First-principles data

compound & space group & functional & result \\
\hline
monoclinic Ag₂GeF₇ & C2/c & DFT (r2SCAN) & separation of the two highest valence bands in the VBM spin channel 0.22 eV \\
monoclinic Na₃Sr₂UO₆ & C2/m & r2SCAN+U & separation of the two highest valence bands in the VBM spin channel 1.48 eV; absolute VBM↑–VBM↓ separation 1.41 eV \\